DFT results

We ran rev-vdW-DF2//r2SCAN+rVV10 on the reaction ZrH2* + 2 F* → Zr vacancy + ZrH2F2(g) at a top Zr atom (originally bonded to 6 F; already out on the surface, 6.4 Å from its lattice site) on fluorinated monoclinic ZrO2(-111) surface at a F coverage of 18.0 nm⁻² (with surface reconstruction, 1.33 nm² surface cell) (remark: not checked against measurements; includes a rearrangement of the surface; the surface has many rebuilt forms, and lower ones may exist; the surface is metastable, as it has a lower form) and found that its desorption energy (E_des) of the etch product is 2.53 eV.
When the reaction AlBr* + 2 F* → Al vacancy + AlF2Br(g) at a top Al atom (originally bonded to 6 F) on 6-fold site of α-AlF3(01-12) (1.92 nm^2 surface supercell) is calculated with HSE06-D3(BJ)//r2SCAN+rVV10 (remark: not checked against measurements), the desorption energy (E_des) of the etch product is 5.20 eV.
When the reaction Zr(HCOO)2* + 2 F* → ZrF2(HCOO)2(g) at the added Zr atom (originally bonded to 6 F) on (100) surface of β-ZrF4 with one ZrF4 unit added (1.54 nm^2 surface supercell) is calculated with rev-vdW-DF2//r2SCAN+rVV10 (remark: not checked against measurements), the desorption energy (E_des) of the etch product is 2.49 eV.
When the reaction YCl3* → YCl3(g) at the added Y atom (originally bonded to 6 F) on YF3(010) slab with one more YF3 unit (1.66 nm^2 surface supercell) is calculated with rev-vdW-DF2//r2SCAN+rVV10 (remark: not checked against measurements; a state may be metastable), the desorption energy (E_des) of the etch product is 2.53 eV.